Simulation summary

formula  space group  system  method  remark  top zone-centre optical mode [1/cm]
K6O2S  P-31m, No. 162  at 3 gigapascals  SG4  without LO-TO splitting  333
Rh2CuSn  Fm-3m  on the lattice of Rh2CuGe  HSE06  without LO-TO splitting  268
germanium ditelluride (GeTe2)  P21/c, No. 14  at 6 gigapascals  rVV10  without LO-TO splitting  223
MgSr5  P4/mmm, No. 123  -  PET-OMat-S (machine-learned potential)  without LO-TO splitting  156
Rb6OPo2  P-3m1, No. 164  -  r²SCAN  without LO-TO splitting  254
Ca4SnN4  P-1  on the lattice of Ca4TiN4  PET-OMat-S (machine-learned potential)  without LO-TO splitting  646
TiPdSi  Pnma  -  GGA-PBEsol  without LO-TO splitting  411
InGa3P2Sb2  P3m1  on the lattice of InAl3P2Sb2  r²SCAN  without LO-TO splitting  345